Crystal; Space group; System; Theory; Result
AlRb6S4; P63mc, No. 186; -; r2SCAN+rVV10; ΔH_f -1.31 eV atom⁻¹
ZrOTe; P4/nmm, No. 129; nitrogen-on-oxygen substitution (NO), in the growth that favours it most; r2SCAN+rVV10 with HSE06 band edges; formation energy for E_F in the middle of the band gap -0.09 eV
IrMn2Ti3; P4/mmm, No. 123; -; r2SCAN with spin–orbit coupling; "magnetocrystalline anisotropy energy per unit volume -0.016 MJ/m³; magnetocrystalline anisotropy energy -0.0042 meV per magnetic atom"
AgPdV2S4; P-3m1; -; r2SCAN with spin–orbit coupling; orbital contribution to the V magnetic moment with spins oriented along [0.50 1 0.11] -0.004 μB